{"formula": "F interstitial in amorphous In-Ga-Zn-O (In:Ga:Zn = 10:1:1)", "case": "site-averaged", "xc": "r2SCAN + transition-state theory", "remark": "a learned potential made the glass; not checked against measurements; a lower hop is often missed; one hop doesn't show how mobile it is", "log10 of the F jump frequency per second via the lowest-barrier path, q = -1, at 100 °C": -2.2, "log10 of the F jump frequency per second via the lowest-barrier path, q = -1, at 250 °C": 2.1, "log10 of the F jump frequency per second via the lowest-barrier path, q = -1, at 400 °C": 4.5}
{"formula": "aluminum nitride", "case": "Li-on-Al substitution adjacent to a Mg-on-Al substitution, most stable geometry for each charge state", "xc": "DD-r2SCAN", "remark": "the pair may not be bound; not checked against measurements", "defect relaxation volume in charge state -2 at EF = E_VBM [Å³]": 8.8, "Ω_rel for q = -2 with EF at the conduction-band minimum [Å³]": -5.2, "dE_f/dε_∥ ((001) biaxial strain, tension positive, charge state -2, EF = E_VBM) [meV/%]": -483, "strain derivative of the defect formation energy for uniaxial stress along [100] (tensile strain positive), charge state -2, EF at the VBM, minimum over defect orientations [meV/%]": -174, "max. dE_f/dε over orientations (uniaxial stress ∥ [100], tensile ε > 0, q = -2, EF = E_VBM) [meV/%]": -171}